With HSE06, we obtain for PtO(OH) [Pmn2_1] a formation energy per atom of -0.49 eV/atom.
Calculations on Cu3Mn4ThO12 [Im-3] with PBE+U yield a formation energy per atom of -1.85 eV/atom.
With r2SCAN, we obtain for MnCr4VS8 [P2/m] a formation energy per atom of -1.11 eV/atom.
With r2SCAN+rVV10, we obtain for TiBe13 [Fm-3c] a formation energy per atom of -0.12 eV/atom.
With HSE06+D3, we obtain for SrI2 [Pnma] a formation energy per atom of -1.93 eV/atom. In experiments on SrI2 (orthorhombic, Pbca), the formation enthalpy is -568 kJ/mol.
With HSEsol, we obtain for Na2SnS3 [C2/m] a formation energy per atom of -0.96 eV/atom.
Calculations on LiZnSbO4 [Imma] with r2SCAN yield a formation energy per atom of -1.76 eV/atom.
With r2SCAN+rVV10, we obtain for CoMoTeO6 [P21212] a formation energy per atom of -1.59 eV/atom.
Calculations on Th9B2C4 [P2/m] with r2SCAN yield a formation energy per atom of -0.34 eV/atom.
Calculations on NaNb3O8 [Pm-3m] with r2SCAN yield a formation energy per atom of -2.52 eV/atom.
With r2SCAN, we obtain for Ca2BiO2(AsO4) [Cmcm] a formation energy per atom of -2.25 eV/atom.
Calculations on Ba2CrP2 [Ibam] with r2SCAN+rVV10 yield a formation energy per atom of -0.98 eV/atom.
With r2SCAN, we obtain for NaFeAs [P-62m] a formation energy per atom of -0.23 eV/atom.
Calculations on MgIn2S4 [R-3m] with r2SCAN+rVV10 yield a formation energy per atom of -1.02 eV/atom.
With r2SCAN+rVV10, we obtain for Cs2NiI6 [Fm-3m] a formation energy per atom of -0.88 eV/atom.
With r2SCAN, we obtain for Ba2LaRuO6 [P1] a formation energy per atom of -2.58 eV/atom.